[rev-vdW-DF2] c-CH(SiI₃)CHCHCHCH adsorbed on the Si-terminated h-MoSi₂(101̄1) surface: zero-point energy change on adsorption = 0.02 eV, net Bader charge on the adsorbate = -1.14 e, work function change on adsorption (one adsorbate per 1.07 nm²) = -0.40 eV, highest harmonic wavenumber of the adsorbate = 3105 cm-1